Calculated properties

O2/Ti(0001) with 3/8 ML coadsorbed oxygen (distant from the pair) by the mean of r2SCAN and BEEF-vdW → O2 dissociation barrier 0.00 eV, O2 dissociative adsorption energy -11.2 eV, work function before O2 arrives 4.47 eV
oxygen on a monolayer of Al on Cu on Re(0001) by PET-MAD (a learned potential) → O adsorption energy at 1/4 ML -5.21 eV, O adsorption energy from 1/4 to 1/2 ML -5.29 eV, O adsorption energy from 1/2 to 1 ML -6.08 eV, upright O vibration at 1/4 ML 403 cm⁻¹
2-fold supercell of the Σ19(331) copper grain boundary with its compressed site vacant by PET-MAD (a learned potential) → segregation energy per defect -0.809 eV, excess volume 0.328 Å
oxygen on a monolayer of Ni on Co on Ru(0001) at -4% strain by the mean of r2SCAN and BEEF-vdW → O adsorption energy at 1/4 ML -2.28 eV, O adsorption energy from 1/4 to 1/2 ML -1.64 eV, O adsorption energy from 1/2 to 1 ML -0.329 eV, change in work function at 1/4 ML 0.84 eV, upright O vibration at 1/4 ML 428 cm⁻¹, energy of swapping the top two layers under oxygen -0.092 eV/atom
substitutional Al on Si site 5 (6 Ti and 2 Si neighbors) in the film of the amorphous Ti0.50Si0.50/Si contact (sample 6) by a tunnelling model on HSE06 + spin-orbit coupling → log10 of the contact resistivity in Ω cm² -8.29
Ga for Ge in plane 3 (site 5, with 2 Ge and 2 Si as neighbours) at a contact of amorphous Ti0.50(Si,Ge)0.50 on Si0.5Ge0.5, wide sample 7 by a tunnelling model on HSE06 + spin-orbit coupling (our DFT code) → log10 of the contact resistivity in Ω cm² -9.24
boron impurity occupying silicon site 2 in plane 3, surrounded by 4 Si, at an amorphous Ti0.33Si0.67 contact on silicon (sample 3) by r2SCAN (VASP, relaxed) → segregation energy from the bulk -0.274 eV, shift of the electron barrier 0.701 eV, volume added by the dopant -10.1 Å³
B for Si in plane 3 (site 2, with 2 Ge and 2 Si as neighbours) at a contact of amorphous Ti0.62(Si,Ge)0.38 on Si0.5Ge0.5, sample 1 by PET-MAD (a learned potential, unrelaxed) → segregation energy from the bulk 0.0456 eV
oxygen adsorbed on W(110) after dosing 1 L O2 at 350 K by kinetic Monte Carlo on PET-MAD (a learned potential) → oxygen coverage 0.32 ML
S-decorated Σ3(111) GB in Mo (interstitial position 1) by r2SCAN meta-GGA → segregation energy per defect -2.58 eV, boundary energy -0.333 J/m², excess volume 0.936 Å, specific resistance 1.252 fΩ m²
S-doped Ru (10-15) GB (model 2, interstitial site 1) by LDA (VASP, on a learned potential's structure) → segregation energy per defect -2.00 eV, boundary energy 1.14 J/m²
Σ5(310) grain boundary in W with P at interstitial site 1 and substitutional S at the loose site (2-fold supercell) by PET-MAD (a learned potential) → segregation energy per defect -2.45 eV, excess volume 1.11 Å
oxygen adsorbed on Mo(110) strained by -2% by PET-MAD (a learned potential) → O adsorption energy at 1/4 ML -5.04 eV, O adsorption energy from 1/4 to 1/2 ML -4.73 eV, O adsorption energy from 1/2 to 1 ML -4.10 eV, upright O vibration at 1/4 ML 490 cm⁻¹
Σ9(114) grain boundary in W with Si in hole 1 and C in hole 3, in a 2-fold cell by PET-MAD (a learned potential) → segregation energy per defect -1.40 eV, excess volume 0.664 Å
oxygen on a monolayer of Tc on Ni(111) at +1.5% strain by PET-MAD (a learned potential) (remark: a layer is far from its own lattice) → O adsorption energy at 1/4 ML -3.83 eV, O adsorption energy from 1/4 to 1/2 ML -3.73 eV, O adsorption energy from 1/2 to 1 ML -2.67 eV, upright O vibration at 1/4 ML 580 cm⁻¹
oxygen adsorbed on Sc(0001) strained by -4.5% by PET-MAD (a learned potential) → O adsorption energy at 1/4 ML -7.43 eV, O adsorption energy from 1/4 to 1/2 ML -7.09 eV, O adsorption energy from 1/2 to 1 ML -7.07 eV, upright O vibration at 1/4 ML 423 cm⁻¹
(10-12) GB in Ru with interstitial C at site 2 and O substituting for Ru at the compressed site by r2SCAN (our DFT code, on a learned potential's structure, lead ang: 30, transmission mesh ang: 180) → specific resistance 0.6346 fΩ m²
S-doped a-Ti0.50(Si,Ge)0.50/Si0.5Ge0.5 contact sample 11 (dopant on Si site 1, plane 1, coordination: 2 Ge + 2 Si) by a tunnelling model on HSE06 + spin-orbit coupling → log10 of the contact resistivity in Ω cm² -8.63
O/Pt(1 ML)/Ru(0001) (300 L O2 dosed at 600 K) by the mean of r2SCAN and BEEF-vdW → adsorption energy of the last O atoms -0.368 eV, mean O adsorption energy -0.309 eV
σ-bond insertion of Al(CH3) into H3SiH2Si–F by MP2 (Psi4) → binding energy of the complex 8.65 kJ/mol, insertion barrier 9.34 kJ/mol, reaction energy -196.86 kJ/mol
the insertion of N(NH2) into H3Si-SiH3 by ωB97M-V (Psi4, basis: jun-cc-pV(Q+d)Z) → insertion barrier 11.74 kJ/mol, reaction energy -291.29 kJ/mol, singlet-triplet gap of the attacker 63.99 kJ/mol
In substituting for Si in plane 4 (site 6, 4 Si neighbors) at the a-Ti0.50Si0.50/Si interface, wide sample 8 by HSE06 (VASP, unrelaxed) → segregation energy from the bulk -0.859 eV, shift of the electron barrier 0.285 eV
Σ5(310) GB in W with interstitial B at site 1 by r2SCAN (our DFT code, on a learned potential's structure, mesh ang: 32) → segregation energy per defect -4.51 eV, boundary energy -2.12 J/m²
In_Si defect with 2 Ge and 2 Si in its coordination shell at site 1 in plane 4 of the Si0.5Ge0.5/a-Ti0.50(Si,Ge)0.50 junction (wide sample 7) by HSE06 + spin-orbit coupling → segregation energy from the bulk -0.392 eV, shift of the electron barrier 0.300 eV